First-principles data

tetragonal Cu2MoSe4 (copper molybdenum selenide) (I-42m, No. 121) | r2SCAN + SOC (remark: The undoped crystal's own electrons and holes change the coefficient by 10 μV/K or more up to 10¹⁸ per cm³ at 900 K, and the second set's often at heavier doping and lower temperature too. Those values hang on the gap, and on giving electrons and holes the same relaxation time. r2SCAN usually makes a gap too narrow. HSE06 gives these bands a gap of 1.51 eV) | intrinsic thermopower at 600 K with a scattering rate proportional to the density of states: 576 μV/K | intrinsic thermopower at 900 K with a scattering rate proportional to the density of states: 419 μV/K
TlSmSe2 (R-3m) | HSE | intrinsic thermopower at 900 K with a scattering rate proportional to the density of states: 900 μV/K
rhombohedral Mg4SnGe (magnesium tin germanide) (R-3m, No. 166) | HSE06 + SOC | intrinsic thermopower at 300 K with a scattering rate proportional to the density of states: 118 μV/K | intrinsic thermopower at 600 K with a scattering rate proportional to the density of states: 33 μV/K | intrinsic thermopower at 900 K with a scattering rate proportional to the density of states: 1 μV/K
CdZnSe2 (Cm) | HSE06 + SOC | intrinsic thermopower at 900 K with a scattering rate proportional to the density of states: -982 μV/K
monoclinic Mg2HgTe3 (magnesium mercury telluride) (Cc, No. 9) | r2SCAN + SOC | intrinsic thermopower at 900 K with a scattering rate proportional to the density of states: -825 μV/K
PrTeCl (P4/nmm) | r2SCAN + SOC (remark: The undoped crystal's own electrons and holes change the coefficient by 10 μV/K or more up to 10¹⁸ per cm³ at 600 K and up to 10¹⁹ at 900 K, and the second set's often at heavier doping and lower temperature too. Those values hang on the gap, and on giving electrons and holes the same relaxation time. r2SCAN usually makes a gap too narrow. In the DFT code and without spin-orbit coupling, HSE06 gives these bands a gap of 1.01 eV) | intrinsic thermopower at 300 K with a scattering rate proportional to the density of states: -87 μV/K | intrinsic thermopower at 600 K with a scattering rate proportional to the density of states: -164 μV/K | intrinsic thermopower at 900 K with a scattering rate proportional to the density of states: -180 μV/K
cubic LiZnSb (lithium zinc antimonide) (F-43m, No. 216) | HSE06 + SOC | intrinsic thermopower at 600 K with a scattering rate proportional to the density of states: 614 μV/K | intrinsic thermopower at 900 K with a scattering rate proportional to the density of states: 462 μV/K
wurtzite-stannite Cu2ZnSiSe4 | r2SCAN + SOC (remark: The undoped crystal's own electrons and holes change the coefficient by 10 μV/K or more up to 10¹⁸ per cm³ at 900 K, and the second set's often at heavier doping and lower temperature too. Those values hang on the gap, and on giving electrons and holes the same relaxation time. r2SCAN usually makes a gap too narrow. HSE06 gives these bands a gap of 1.64 eV) | intrinsic thermopower at 600 K with a scattering rate proportional to the density of states: -759 μV/K | intrinsic thermopower at 900 K with a scattering rate proportional to the density of states: -503 μV/K
antiperovskite Rb3AuO | HSE06 + SOC | intrinsic thermopower at 600 K with a scattering rate proportional to the density of states: -792 μV/K | intrinsic thermopower at 900 K with a scattering rate proportional to the density of states: -532 μV/K
monoclinic LaSe2 (lanthanum selenide) (P2_1/c, No. 14) | r2SCAN + SOC (remark: The undoped crystal's own electrons and holes change the coefficient by 10 μV/K or more up to 10¹⁸ per cm³ at 600 K and up to 10¹⁹ at 900 K, and the second set's often at heavier doping and lower temperature too. Those values hang on the gap, and on giving electrons and holes the same relaxation time. r2SCAN usually makes a gap too narrow. HSE06 gives these bands a gap of 0.66 eV) | intrinsic thermopower at 300 K with a scattering rate proportional to the density of states: -533 μV/K | intrinsic thermopower at 600 K with a scattering rate proportional to the density of states: -240 μV/K | intrinsic thermopower at 900 K with a scattering rate proportional to the density of states: -142 μV/K
MgHg4S5 (I-4m2) | r2SCAN + SOC (remark: The undoped crystal's own electrons and holes change the coefficient by 10 μV/K or more up to 10¹⁹ per cm³ at 600 K and up to 10¹⁹ at 900 K, and the second set's often at heavier doping and lower temperature too. Those values, of which some even have their sign reversed, hang on the gap, and on giving electrons and holes the same relaxation time. r2SCAN usually makes a gap too narrow. HSE06 gives these bands a gap of 0.94 eV) | intrinsic thermopower at 300 K with a scattering rate proportional to the density of states: -573 μV/K | intrinsic thermopower at 600 K with a scattering rate proportional to the density of states: -266 μV/K | intrinsic thermopower at 900 K with a scattering rate proportional to the density of states: -171 μV/K
chalcopyrite CdSnP2 (I-42d, No. 122) | HSE06 + SOC | intrinsic thermopower at 900 K with a scattering rate proportional to the density of states: -684 μV/K